| Formula | Space group | Theory | Interband ε2 (0.5 eV) | Interband ε2 (0.75 eV) | Interband ε2 (1 eV) | Interband ε2 (1.25 eV) | Interband ε2 (1.5 eV) | Interband ε2 (2 eV) |
|---|---|---|---|---|---|---|---|---|
| Zr5Fe3 | P4/mmm | r²SCAN | 60 | 41 | 35 | 37 | 34 | 22 |